{"formula": "Al2TeSe", "sg": "R3m", "case": "2D form, thickness of 2 layers", "xc": "PBE+D3(BJ)", "remark": "doubtful", "ionization energy [eV]": 5.08}
{"formula": "(11-20)-oriented Ga2NAs surface", "sg": "R3m", "case": "7.1 Å thick", "xc": "PET-OMAD-S (machine-learned potential)", "surface energy [J/m2]": 0.28}
{"formula": "CoNi4Al5", "sg": "P4/mmm", "xc": "MEAM (force field)", "volume [Å³/atom]": 11.9}
{"formula": "chromium tantalate (CrTaO4)", "sg": "I41md", "case": "(110)-oriented surface, 7.0 Å thick", "xc": "HSE", "ionization energy [eV]": 8.13}
{"formula": "MgAl2H8", "sg": "P-3m1", "case": "sheet, 2 layers", "xc": "r²SCAN+D3(BJ)", "cleavage energy [J/m2]": 0.40}
{"formula": "Ag6NbVO8", "sg": "C2", "xc": "r²SCAN", "remark": "doubtful: it includes the strain energy of another functional's geometry", "formation energy [eV/atom]": -1.27}
{"formula": "Na4SiGeO6", "sg": "Cm", "case": "neutral oxygen monovacancy (V_O) (site 3 of 8), 24-atom supercell", "xc": "DFT-LDA", "largest shift of a host atom [Å]": 0.354}
{"formula": "(001)-oriented anatase hafnium dioxide surface", "case": "13.1 Å thick", "xc": "HSE06@PBE", "electron affinity [eV]": 1.70, "observed": "HfO2 (phase not stated): electron affinity 2.5 eV"}
{"formula": "LN-type zinc metastannate", "xc": "GGA-PBEsol", "remark": "doubtful", "mean electronic relative permittivity": 4.902, "long-wavelength refractive index (mean over directions)": 2.214}
{"formula": "SnTiSe4", "case": "2D form", "xc": "DFT-LDA", "density of states within about 0.4 eV of the Fermi level [states/eV per atom]": 0.311}
{"formula": "1T-HfSe2", "sg": "P-3m1", "case": "sheet, 2 layers", "xc": "HSE06@PBE", "ionization energy [eV]": 5.87}
{"formula": "HgSiN2", "sg": "R3m", "case": "gallium atom occupying a silicon lattice site (Ga_Si), on 1 of 7 sublattice sites", "xc": "GGA-PBEsol", "substitution energy [eV]": 0.57}
{"formula": "Zn4S2SeTe", "sg": "Pm", "xc": "r²SCAN", "lattice constant a [Å]": 6.547, "lattice constant b [Å]": 3.986, "lattice constant c [Å]": 6.899, "density [g/cm³]": 4.909, "mean distance to the nearest neighbour [Å]": 2.387, "mean distance from Zn to its 4 nearest neighbours [Å]": 2.449}
{"formula": "(10-10)-oriented cinnabar mercuric telluride surface", "case": "14.3 Å thick", "xc": "HSE06@PBE", "ionization energy [eV]": 5.18, "observed": "HgTe (F-43m): ionisation energy 5.5 eV (photoelectric threshold)"}
{"formula": "InBi", "sg": "F-43m", "xc": "GGA-PBEsol", "remark": "doubtful", "density of states within about 0.2 eV of the Fermi level [states/eV per atom]": 0.089}
{"formula": "(001)-oriented MoPt2 surface", "sg": "Immm", "case": "12.4 Å thick", "xc": "GGA-PBEsol", "work function [eV]": 5.55}
{"formula": "(11-20)-oriented Ga4P2AsSb surface", "sg": "R3m", "case": "4.0 Å thick", "xc": "r²SCAN", "remark": "doubtful: it includes the strain energy of another functional's geometry", "surface energy [J/m2]": 0.51}
{"formula": "ZrTa2Si9C12", "sg": "P31m", "xc": "GGA-PBEsol", "volume [Å³/atom]": 11.5}
{"formula": "1T-HfS2", "sg": "P-3m1", "case": "sheet, 2 layers", "xc": "rev-vdW-DF2", "ionization energy [eV]": 6.63}
{"formula": "Be4Zn6Se3STe6", "sg": "Pm", "xc": "revPBE", "remark": "doubtful: it includes the strain energy of another functional's geometry", "energy of mixing from Be2Zn3Se2Te3 and Be2Zn3S2Te3 in the Cm structure [meV/atom]": 5.255}
{"formula": "NbMo", "case": "(100) slab, roughly 8 Å in thickness, outermost Mo sites occupied by W", "xc": "WC", "work function [eV]": 3.40}
{"formula": "HZO (HfZrO4)", "sg": "P21/m", "case": "neutral hafnium-on-zirconium antisite (Hf_Zr), vs. pure elements, 24 atoms/cell", "xc": "r²SCAN+rVV10", "remark": "doubtful: it includes the strain energy of another functional's geometry", "formation energy [eV]": -0.10}
{"formula": "Ga2AlAsSb2", "sg": "Cm", "case": "neutral As vacancy (site 2 of 2), 36-atom cell, from the pure elements", "xc": "PET-MAD-S 1.6 (machine-learned potential)", "formation energy [eV]": 3.47}
{"formula": "La2HfTiO7", "sg": "Imma", "xc": "rSCAN", "remark": "doubtful: it includes the strain energy of another functional's geometry", "energy of mixing from La2Ti2O7 and La2Hf2O7 in the Fd-3m structure [meV/atom]": 1.829}